Calculations on BiInSb₂Se₂Te₄ (Pm, No. 6) with DFT (PBE) yield a mixing energy relative to BiSbSeTe₂ and InSbSeTe₂ in the Pm structure of 3.309 meV/atom.